{"compound": "orthorhombic lanthanum rhodate", "method": "HSE06", "calculated band gap [eV]": 2.1, "measured": "band gap 1.35 eV"}